{"formula": "Zn-doped wurtzite AlN with 6.25% cation substitution and compensating N vacancies on 2.08% of N sites", "case": "zero external stress, random alloy modelled by one Al45Zn3N47 SQS, no domain walls", "xc": "DFT (LDA)", "remark": "not checked against measurements", "piezoelectric coefficient e33 [C m⁻²]": 1.70, "piezoelectric coefficient e31 [C m⁻²]": -0.61, "piezoelectric coefficient e15 [C m⁻²]": -0.36, "effective e31 of a clamped film [C m⁻²]": -1.16}
{"formula": "charge-compensated Al/Ce co-doped polar orthorhombic HfO2 (Pca2_1) with Al on 6.25% and Ce on 3.12% of cation sites and vacancies on 1.56% of O sites", "case": "unstressed, one Hf29Al2CeO63 special quasi-random structure, single-domain, long axis labelled 1, positive 3 along the polarization relative to the fluorite parent phase", "xc": "DFT-PBEsol", "remark": "not checked against measurements", "piezoelectric coefficient e33 [C m⁻²]": -1.55, "piezoelectric coefficient e31 [C m⁻²]": -1.36, "piezoelectric coefficient e32 [C m⁻²]": -1.42, "piezoelectric coefficient e15 [C m⁻²]": -0.12, "piezoelectric coefficient e24 [C m⁻²]": 0.77}
{"formula": "B-substituted wurtzite AlN (4.17% cation-site substitution)", "case": "single-domain (0001) epitaxial film, -2% biaxial strain, alloy modeled by one Al46B2N48 SQS", "xc": "DFT-PBEsol", "remark": "not checked against measurements", "piezoelectric coefficient e33 [C m⁻²]": 1.18, "piezoelectric coefficient e31 [C m⁻²]": -0.73, "piezoelectric coefficient e15 [C m⁻²]": -0.47, "effective e31 of a clamped film [C m⁻²]": -1.05}
{"formula": "La-substituted wurtzite Al0.75Sc0.25N (16.7% cation-site substitution)", "case": "zero external stress, random alloy modelled by one Al28Sc12La8N48 SQS, no domain walls", "xc": "DFT-PBEsol", "remark": "not checked against measurements", "piezoelectric coefficient e33 [C m⁻²]": 2.16, "piezoelectric coefficient e31 [C m⁻²]": -0.71, "piezoelectric coefficient e15 [C m⁻²]": -0.57, "effective e31 of a clamped film [C m⁻²]": -1.97}
{"formula": "wurtzite-type AlN with calcium substituted on 12.5% and silicon on 12.5% of the cation sites", "case": "zero external stress, random alloy modelled by one Al36Ca6Si6N48 SQS, no domain walls", "xc": "DFT-r2SCAN", "remark": "not checked against measurements", "piezoelectric coefficient e33 [C m⁻²]": 1.36, "piezoelectric coefficient e31 [C m⁻²]": -0.50, "piezoelectric coefficient e15 [C m⁻²]": -0.34, "effective e31 of a clamped film [C m⁻²]": -0.95}
{"formula": "wurtzite GaN alloyed with Mg at 8.33% of the metal sites and O at 8.33% of the non-metal sites", "case": "zero external stress, random alloy modelled by one Ga44Mg4N44O4 SQS, no domain walls", "xc": "r²SCAN+rVV10", "remark": "not checked against measurements", "piezoelectric coefficient e33 [C m⁻²]": 0.88, "piezoelectric coefficient e31 [C m⁻²]": -0.47, "piezoelectric coefficient e15 [C m⁻²]": -0.33, "effective e31 of a clamped film [C m⁻²]": -0.71}
{"formula": "La-substituted wurtzite AlN (8.33% cation-site substitution)", "case": "single-domain (0001) epitaxial film, -1% biaxial strain, alloy modeled by one Al44La4N48 SQS", "xc": "DFT (LDA)", "remark": "not checked against measurements", "piezoelectric coefficient e33 [C m⁻²]": 1.49, "piezoelectric coefficient e31 [C m⁻²]": -0.69, "piezoelectric coefficient e15 [C m⁻²]": -0.57, "effective e31 of a clamped film [C m⁻²]": -1.20}
{"formula": "wz-Al0.83Sc0.17N containing compensating V_cation (2.08% of cation sites) and V_N (2.08% of N sites)", "case": "zero external stress, random alloy modelled by one Al39Sc8N47 SQS, no domain walls", "xc": "DFT (LDA)", "piezoelectric coefficient e33 [C m⁻²]": 2.28, "piezoelectric coefficient e31 [C m⁻²]": -0.67, "piezoelectric coefficient e15 [C m⁻²]": -0.30, "effective e31 of a clamped film [C m⁻²]": -1.85}
{"formula": "wurtzite AlN with B on 12.5% of the cation sites", "case": "stress-free, one quasi-random Al42B6N48 cell, single domain", "xc": "DFT-HSE06", "remark": "not checked against measurements", "piezoelectric coefficient e33 [C m⁻²]": 1.36, "piezoelectric coefficient e31 [C m⁻²]": -0.52, "piezoelectric coefficient e15 [C m⁻²]": -0.21, "effective e31 of a clamped film [C m⁻²]": -0.91}
{"formula": "polar Pca2₁ phase of Hf0.5Zr0.5O2 with 3.12 cat.% Ca and compensating vacancies on 1.56% of O sites", "case": "biaxially strained (-2%) (001) film, one Zr16Hf15CaO63 special quasi-random supercell, monodomain state, direction 1 the long axis and direction 3 the polar axis, with P measured from fluorite", "xc": "r²SCAN+rVV10", "remark": "not checked against measurements; functionals disagree widely", "piezoelectric coefficient e33 [C m⁻²]": -0.81}
{"formula": "polar orthorhombic (Pca21) HfO2 with Y on 6.25% of the cation sites and compensating vacancies on 1.56% of the O sites", "case": "(001) film at -1% biaxial strain, one quasi-random Hf30Y2O63 cell, single domain, axis 1 the long one and 3 along the polarization as counted from fluorite", "xc": "DFT-PBEsol", "remark": "not checked against measurements", "piezoelectric coefficient e33 [C m⁻²]": -1.00, "piezoelectric coefficient e31 [C m⁻²]": -0.93, "piezoelectric coefficient e32 [C m⁻²]": -1.32, "piezoelectric coefficient e15 [C m⁻²]": -0.07, "piezoelectric coefficient e24 [C m⁻²]": 0.72}
{"formula": "cation-codoped polar orthorhombic HfO2 containing Lu (6.25% of cation sites) and Nb (6.25% of cation sites)", "case": "unstressed, one Hf28Lu2Nb2O64 special quasi-random structure, single-domain, long axis labelled 1, positive 3 along the polarization relative to the fluorite parent phase", "xc": "DFT (LDA)", "remark": "not checked against measurements", "piezoelectric coefficient e33 [C m⁻²]": -1.46, "piezoelectric coefficient e31 [C m⁻²]": -1.34, "piezoelectric coefficient e32 [C m⁻²]": -1.38, "piezoelectric coefficient e15 [C m⁻²]": -0.17, "piezoelectric coefficient e24 [C m⁻²]": 0.74}
{"formula": "Ti-doped polar orthorhombic ZrO2 (Pca2₁) with Ti on 18.8% of cation sites", "case": "unstressed, one Zr26Ti6O64 special quasi-random structure, single-domain, long axis labelled 1, positive 3 along the polarization relative to the fluorite parent phase", "xc": "DFT-PBEsol", "remark": "not checked against measurements; functionals disagree widely", "piezoelectric coefficient e33 [C m⁻²]": -2.81}
{"formula": "wurtzite AlN alloyed with Si at 4.17% of the metal sites and C at 4.17% of the non-metal sites", "case": "zero external stress, random alloy modelled by one Al46Si2C2N46 SQS, no domain walls", "xc": "DFT-r2SCAN", "remark": "not checked against measurements", "piezoelectric coefficient e33 [C m⁻²]": 1.47, "piezoelectric coefficient e31 [C m⁻²]": -0.57, "piezoelectric coefficient e15 [C m⁻²]": -0.29, "effective e31 of a clamped film [C m⁻²]": -0.97}
{"formula": "wurtzite AlN with Ga on 12.5% of the cation sites and Y on 12.5% of the cation sites", "case": "stress-free, one quasi-random Al36Ga6Y6N48 cell, single domain", "xc": "DFT-r2SCAN", "remark": "not checked against measurements", "piezoelectric coefficient e33 [C m⁻²]": 1.60, "piezoelectric coefficient e31 [C m⁻²]": -0.64, "piezoelectric coefficient e15 [C m⁻²]": -0.37, "effective e31 of a clamped film [C m⁻²]": -1.25}
{"formula": "polar orthorhombic (Pca21) ZrO2 with La on 6.25% of the cation sites, Ge on 3.12% of the cation sites and compensating vacancies on 1.56% of the O sites", "case": "stress-free, one quasi-random Zr29La2GeO63 cell, single domain, axis 1 the long one and 3 along the polarization as counted from fluorite", "xc": "DFT-PBEsol", "remark": "not checked against measurements", "piezoelectric coefficient e33 [C m⁻²]": -1.06, "piezoelectric coefficient e31 [C m⁻²]": -0.93, "piezoelectric coefficient e32 [C m⁻²]": -1.27, "piezoelectric coefficient e15 [C m⁻²]": 0.25, "piezoelectric coefficient e24 [C m⁻²]": 0.62}